Q: What does r²SCAN+rVV10 give for Ba3Sn2As4 (P2_1/c)?
A: The bulk modulus is 40 GPa.

Task: estimate the r2SCAN meta-GGA result for Cu8AuGa7O16 (P1).
Answer: bulk modulus 80 GPa

Task: estimate the r2SCAN meta-GGA result for Al5Ti3N8 (R-3m).
Answer: bulk modulus 277 GPa

Task: estimate the r²SCAN+rVV10 result for TiSn15Te16 (Im-3m).
Answer: bulk modulus 39 GPa

Q: What does r2SCAN meta-GGA give for Na2ReO3 (P6_3/mcm)?
A: The bulk modulus is 58 GPa.

Task: estimate the r²SCAN+rVV10 result for La4Bi2S9 (Pnma).
Answer: bulk modulus 74 GPa

Task: estimate the r²SCAN+rVV10 result for TlNb6Se8 (P-3).
Answer: bulk modulus 91 GPa

Task: estimate the r²SCAN+rVV10 result for Pd3Se4 (C2/m).
Answer: bulk modulus 89 GPa

Q: What does r2SCAN meta-GGA give for Sr4LaFe4CrO15 (Cm)?
A: The bulk modulus is 171 GPa.

Q: What does r2SCAN meta-GGA give for Hf7Mo(P2O7)8 (P1)?
A: The bulk modulus is 29 GPa.

Task: estimate the r2SCAN meta-GGA result for rhodium(IV) oxide (P4_2/mnm).
Answer: bulk modulus 256 GPa

Task: estimate the r²SCAN+rVV10 result for strontium pyrotantalate (Cmc2_1).
Answer: bulk modulus 117 GPa